[r2SCAN meta-GGA] MgZnO2, Pmc2₁ phase, with 12.5% of Zn replaced by Sb (2.6 × 10^21 cm^-3), ordered alloy, periodic array of neutral dopants, at the undoped r2SCAN lattice, site symmetry m (remark: not checked against measurements; the host is distorted throughout the cell; another form is close in energy, and other methods may prefer it): mean nearest-neighbor distance of Sb = 2.234 Å, shortest nearest-neighbor distance of Sb = 2.220 Å, longest nearest-neighbor distance of Sb = 2.240 Å, displacement of Sb from the lattice site = 0.33 Å, magnetic moment per dopant = 1 μB, mean nearest-neighbor distance of the replaced atom in the undoped host = 1.982 Å
[r2SCAN meta-GGA] InAs (space group F-43m) doped with 5.6×10²⁰ cm⁻³ Sb occupying 3.12% of the As sublattice, ordered array of neutral impurities with -43m local symmetry, at the pure host's r2SCAN+rVV10 lattice parameters (remark: not checked against measurements): mean nearest-neighbor distance of Sb = 2.768 Å, displacement of Sb from the lattice site = 0.00 Å, mean nearest-neighbor distance of the replaced atom in the undoped host = 2.634 Å